Calculated properties

compound  symmetry  system  theory  remark  result
orthorhombic ZrSi2  Cmcm, No. 63  N atoms dispersed at random in the lattice interstices, 5.9 per 100 lattice sites  GGA-PBEsol  the interstitials may not be on their most stable site  calculated density 4.92 g cm⁻³; volume dilatation referred to a perfect lattice of as many sites (uncertain by no less than 0.5 percentage points) 3.4 %
tetragonal polymorph of HfO2 (P42/nmc) with 12.5% of its cation sites taken by La and 6.25% by Mo  -  stress-free, one quasi-random Hf26La4Mo2O64 cell  r²SCAN+rVV10  the tetragonal cell is distorted, and is tetragonal only on average  theoretical density 9.518 g cm⁻³; effective phonon frequency of the polar modes 233 1/cm
solid Cu(C5H2F7N2)2 (C5H2F7N2 has SMILES N=C(C(F)=C([NH-])C(F)(F)F)C(F)(F)F)  -  molecular crystal, space group P42/n, 4 formula units per primitive cell  rev-vdW-DF2  -  crystal density 2.153 g cm⁻³; lattice constant a 16.939 Å; lattice constant c 5.479 Å; lowest Γ-point optical phonon wavenumber 5 1/cm
cubic NiSi2  Fm-3m, No. 225  random distribution of Cu on the Si sublattice, 2.9 per 100 lattice sites, or 4% of the Si sites  GGA-PBEsol  -  calculated density 5.05 g cm⁻³; volume dilatation referred to a perfect lattice of as many sites (uncertain by no less than 0.5 percentage points) -1.1 %